germanium monosulfide [C2/m]
functional: r²SCAN+D4
magnetic moment: 0.0 μB/atom

ZnCs2Sb4O8 [P-4]
functional: r²SCAN
formation energy from the elements: -1.5 eV/atom